| Crystal | Space group | Theory | Sizes of spin moments (with spin-orbit coupling, Ni) [μB] | Sizes of spin moments (with spin-orbit coupling, U) [μB] |
|---|---|---|---|---|
| Ba₂Ni₂US₅ | C2/m | r²SCAN | 0.75 | 1.68 |